Calculated properties

α-tungsten hexachloride, +4.5% shear strain between [1-100] and [11-20]
functional: GLLB-SC
remark: doubtful
direction-averaged hole mass mh (harmonic mean): 3.967 m_e

Sn3P4 (P-43m, cubic), -0.8% biaxial strain in the (111) plane
functional: mBJ
direction-averaged hole mass mh (harmonic mean): 0.456 m_e
median energy of optical transitions: 3.985 eV

YBrClI (P-1, triclinic)
functional: LDA
remark: doubtful
direction-averaged hole mass mh (harmonic mean): 3.293 m_e

CH6N4O4 (P21/c)
functional: PBEsol+D3
remark: doubtful
direction-averaged hole mass mh (harmonic mean): 1.728 m_e

rhombohedral lanthanum gallate, +3.6% shear strain between [0001] and [1-100]
functional: r2SCAN
remark: doubtful
direction-averaged hole mass mh (harmonic mean): 1.336 m_e

sodium gallate (R-3m, rhombohedral), on the lattice of AgGaO2
functional: TASK
remark: doubtful
direction-averaged hole mass mh (harmonic mean): 1.352 m_e

KRbS (Pnma, orthorhombic)
functional: MS-PBEl
direction-averaged hole mass mh (harmonic mean): 2.060 m_e

ordered PbMgS0.5Se1.5 (P3m1, trigonal)
functional: PBEsol
direction-averaged hole mass mh (harmonic mean): 0.567 m_e

SnCa3F2 (Cmcm, orthorhombic), at 0.5 GPa
functional: r2SCAN
remark: doubtful
direction-averaged hole mass mh (harmonic mean): 0.565 m_e

calcium fluoride (Fm-3m, cubic), +1.5% biaxial strain in the (110) plane
functional: LDA
direction-averaged hole mass mh (harmonic mean): 1.833 m_e
E_strained − E_unstrained: 2.918 meV/atom
average of the two in-plane principal stresses (tension taken as positive): 2.379 GPa

Cd4PbTe5 (R3m, rhombohedral)
functional: vdW-DF-C09
remark: doubtful
direction-averaged hole mass mh (harmonic mean): 0.337 m_e

CO2 (P42/mnm), at 1 GPa
functional: LDA
remark: doubtful
direction-averaged hole mass mh (harmonic mean): 2.411 m_e

BiSrK (P4/nmm, tetragonal)
functional: TASK
remark: doubtful
direction-averaged hole mass mh (harmonic mean): 5.444 m_e

baddeleyite (zirconia), +4.5% shear strain between [010] and [100]
functional: LAK
remark: doubtful
direction-averaged hole mass mh (harmonic mean): 2.615 m_e

Al2GaBN4 (Imm2, orthorhombic)
functional: r2SCAN
direction-averaged hole mass mh (harmonic mean): 1.314 m_e

TeO2 (C2/c)
functional: rev-vdW-DF2
direction-averaged hole mass mh (harmonic mean): 1.046 m_e

TaSn2ScO6 (Fm-3m, cubic)
functional: BEEF-vdW
direction-averaged hole mass mh (harmonic mean): 0.436 m_e

LiHf2N3 (P-3m1)
functional: PBEsol
direction-averaged hole mass mh (harmonic mean): 0.747 m_e
G_VRH: 91.47 GPa
isotropic Young's modulus in the Voigt–Reuss–Hill (VRH) scheme: 227.3 GPa
elastic constant C11: 427.5 GPa
elastic constant C12: 110.1 GPa

PbZrO3 (Amm2), +4.5% shear strain between [100] and [010]
functional: PBEsol
direction-averaged hole mass mh (harmonic mean): 0.572 m_e
E_strained − E_unstrained: 6.178 meV/atom
τ: 3.042 GPa

ordered Mg0.5Zn0.5MoO4 (P2, monoclinic), +2.25% shear strain between [010] and [001]
functional: PBEsol
remark: doubtful
direction-averaged hole mass mh (harmonic mean): 2.309 m_e

ordered Cs2AuAs0.5P0.5 (Amm2, orthorhombic), -1.6% uniaxial strain along [100]
functional: r2SCAN
direction-averaged hole mass mh (harmonic mean): 0.927 m_e
E_strained − E_unstrained: 0.470 meV/atom
stress along the uniaxial loading direction (positive for tension): -0.230 GPa

ordered Ge1.5Si1.5N4 (R3, rhombohedral), +3% uniaxial strain along [0001], other dimensions held
functional: LDA
remark: doubtful
direction-averaged hole mass mh (harmonic mean): 1.287 m_e

Mg3BeS2Se2 (R3m, rhombohedral), -1.5% biaxial strain in the (10-10) plane
functional: PBEsol
direction-averaged hole mass mh (harmonic mean): 0.578 m_e
E_strained − E_unstrained: 2.708 meV/atom
average of the two in-plane principal stresses (tension taken as positive): -1.269 GPa

TaIrCuIn (F-43m)
functional: SCAN
direction-averaged hole mass mh (harmonic mean): 0.710 m_e

AgH4WNO4 (I-4, tetragonal)
functional: rev-vdW-DF2
remark: doubtful
direction-averaged hole mass mh (harmonic mean): 5.489 m_e

tellurium tetrabromide (I41/amd, tetragonal)
functional: PBEsol+D3(BJ)
remark: doubtful
direction-averaged hole mass mh (harmonic mean): 2.531 m_e

C6H11NSe5 (P1, triclinic), at 8 GPa
functional: r2SCAN+D3(BJ)
direction-averaged hole mass mh (harmonic mean): 1.102 m_e

NiMnF6 (R-3, rhombohedral)
functional: PBEsol
remark: doubtful
direction-averaged hole mass mh (harmonic mean): 8.076 m_e

Mn4Si7 (P-4c2, tetragonal), +0.8% uniaxial strain along [001]
functional: TM
remark: doubtful: the cell isn't fully relaxed
direction-averaged hole mass mh (harmonic mean): 2.018 m_e
E_strained − E_unstrained: 0.803 meV/atom
stress along the uniaxial loading direction (positive for tension): 2.865 GPa

trisodium phosphate (Pnma, orthorhombic)
functional: r2SCAN
remark: doubtful
direction-averaged hole mass mh (harmonic mean): 6.883 m_e

SnGeO4 (Cmmm), -2.4% biaxial strain in the (100) plane
functional: mBEEF
direction-averaged hole mass mh (harmonic mean): 1.351 m_e
E_strained − E_unstrained: 25.77 meV/atom
average of the two in-plane principal stresses (tension taken as positive): -14.13 GPa

scandium dioxide (C2/m, monoclinic), +2.4% biaxial strain in the (001) plane
functional: TASK
direction-averaged hole mass mh (harmonic mean): 1.645 m_e